First-principles data

Crystal	Symmetry	Case	Method	Calculated bandgap [eV]	observed
Sn<sub>2</sub>PbSrO<sub>6</sub>	P4/mmm	-	DFT (PBEsol)	1.36	-
SbNbO<sub>4</sub>	Pnna	-	HSE06 hybrid DFT	3.68	SbNbO4 (Pna21): band gap 3.1 eV (powder)
IrMoSi$_{4}$Ti$_{2}$	#6	-4.5% biaxial strain parallel to (001)	DFT (PBE)	0.00	-
SiO<sub>2</sub> (silica)	C2/c	under biaxial strain of -1.6% in the (010) plane	HSE06 hybrid DFT	7.44	unstrained SiO2 (phase not stated): band gap 9.0 eV (300 K)
Rb2SnF6	P-3	+5.4% shear strain between [0001] and [1-100]	HSE06@PBE	7.48	-
Al<sub>2</sub>Ga<sub>3</sub>InN<sub>6</sub>	P3m1	under biaxial strain of -2.25% in the (0001) plane	HSE06@PBE	2.09	-
KSe4Cl	F-43m	at 4.5 GPa	PBE+D3(BJ)	0.00	-
ordered SnS<sub>1.5</sub>Se<sub>0.5</sub>	P3m1	-	PBE0@PBE	1.98	-
ZrSi<sub>5</sub>N<sub>8</sub>	I-4	-	GLLB-SC	5.52	-
LaBa<sub>2</sub>AsO<sub>6</sub>	C2/m	in the unit cell of Ba<sub>2</sub>LaSbO<sub>6</sub>	HSE06 hybrid DFT	4.73	-
hcp titanium	-	at 4 GPa	DFT (PBEsol)	0.00	Ti (P63/mmc) at ambient pressure: band gap 0 eV (a metal, no gap)
SnZr<sub>2</sub>HfS<sub>8</sub>	I-4	-	DFT-LDA	0.74	-
SrHfSi3O9	P-6c2	-	BLYP	4.75	-
SnMg<sub>4</sub>Se<sub>4</sub>Te	R3m	-	rev-vdW-DF2	0.50	-
ZnO (zinc oxide)	-	-	r2SCAN meta-GGA	1.23	band gap 3.3 eV (hexagonal)
Al2YSc3O9	P3m1	-	r2SCAN meta-GGA	3.27	-